DFT results

Experiment gives CuAlSe2 (I-42d) a band gap of 2.67 eV (chalcopyrite, 298 K). At the HSE level, chalcopyrite CuAlSe2 shows a calculated smallest valence-to-conduction band separation at the same k-point of 2.33 eV.

According to r²SCAN, on the structure from r²SCANh, of the electrons alone, at long wavelengths, InGa2Te3 [C2/m] has a n (r²SCAN) of 2.800 and a r2SCAN birefringence of 0.482.

At the HSE level, MgCd7O8 [P3m1] (temperature: 300) shows a c-axis lattice thermal conductivity at 300 K from the Boltzmann transport equation with HSE06 of 11.71 W m-1 K-1.

At the strained cells' levels (r²SCAN, without spin-orbit coupling) level, orthorhombic BeSiN2 [Pna21] shows a valence-band deformation potential of 3.0 eV.